PET-MAD-S 1.6 (machine-learned potential) predicts that monoclinic Zr2VN2 (space group C2/m, No. 12) has an E_form of -1.53 eV per atom.